First-principles data

Bi2ZrMg [P4/mmm] by r²SCAN+rVV10 -> unscreened free-electron (Drude) plasma energy 5.30 eV, minimum unscreened plasma energy over polarizations 4.96 eV, lowest plasmon energy 15.56 eV, solar energy absorption of an opaque layer 39 %, visible light transmittance of a 10 nm film 22 %, hyperbolic window width 0.00 eV
PdFe2O5 [C2/c] by r²SCAN+U -> shear modulus μ 79.6 GPa, E 211 GPa, Poisson ratio 0.32, density 5.84 g/cm3, modulus of hydrostatic compression 197 GPa, universal anisotropy index A^U 0.34
NiNpSi3 [I4mm] by r2SCAN -> DOS at E_F 0.30 per eV per atom
MnTmGe [Pnma] by r2SCAN -> L* value 73, CIE a* 1, b* value 3, CIELAB chroma 3
PdCs3F5 [P4/mbm] by r2SCAN -> cesium 5p occupation number per atom 5.9, Cs 5p-band center vs. VBM (occupied states) -6.35 eV, palladium 4d occupation number per atom 8.4, Pd 4d-band center vs. VBM (occupied states) -1.08 eV, fluorine 2p occupation number per atom 5.7, F 2p-band center vs. VBM (occupied states) -2.76 eV
Y5Br8 [C2/m] by r²SCAN+rVV10 -> L* value 56, CIE a* 7, b* value 20, CIELAB chroma 21
Ba2LuNbO6 [Fm-3m] by r2SCAN -> electron density-of-states effective mass 4.9 mₑ, N_c at 300 K 2.7e+20 cm^-3, energy of the next conduction band above the lowest one 0.00 eV, hole effective mass m_p* 1.7 mₑ, valence-band density-of-states effective mass 6.0 mₑ, effective density of states in the valence band at 300 K 3.6e+20 cm^-3
PuPtCd2O6 [C2/m] by r²SCAN shifted to the HSE06 gap -> long-wavelength refractive index 2.67, electronic dielectric constant 7.12, refractive index at 589 nm 2.40, zero-frequency electronic birefringence Δn(0) 0.374, birefringence (λ = 589 nm) 0.586, E_onset (direct absorption, α = 1/μm) 1.66 eV
BiZnMg3 [P2_1/m] by r2SCAN -> shear modulus μ 16.7 GPa, E 44.2 GPa, Poisson ratio 0.33, density 5.02 g/cm3, modulus of hydrostatic compression 41.5 GPa, universal anisotropy index A^U 1.0
AuYSe2 [Ima2] by r2SCAN -> second-order elastic constant C11 128 GPa, second-order elastic constant C12 45.6 GPa, second-order elastic constant C13 24.1 GPa, second-order elastic constant C22 116 GPa, second-order elastic constant C23 26.5 GPa, second-order elastic constant C33 62.5 GPa
Eu2CuS2O14Te2 [P-1] by r2SCAN -> calculated band gap of the insulating spin channel 1.51 eV
Ba8Rh2F [C2/m] by r²SCAN+rVV10 -> first-neighbor distance r(Ba–F) 2.62 Å, first-neighbor distance r(Ba–Rh) 2.88 Å
TcTl2Cl6 [Fm-3m] by r²SCAN+rVV10 -> magnetic moment 0.00 μ_B/atom
PdZr2Hf [P4/mmm] by r2SCAN -> shear modulus μ 47.3 GPa, E 126 GPa, Poisson ratio 0.33, density 9.49 g/cm3, modulus of hydrostatic compression 121 GPa, universal anisotropy index A^U 1.7
Ru2USi2 [I4/mmm] by r2SCAN -> plasma frequency 3.61 eV, Fermi-surface rms average of v_F 4.08 ×10⁵ m/s, ρ_0λ product 17.5 ×10⁻¹⁶ Ω m², minimum plasma frequency 3.15 eV, ω_p,max 4.38 eV, electrical resistivity times electron mean free path (ρ·λ) for transport along the best axis 13.3 ×10⁻¹⁶ Ω m²
MgTlNaI4 [P2_1/m] by r²SCAN+rVV10 -> avg. Bader vol. (Na) 11.3 Å³, avg. Bader vol. (Tl) 33.4 Å³, avg. Bader vol. (Mg) 6.9 Å³, avg. Bader vol. (I) 54.3 Å³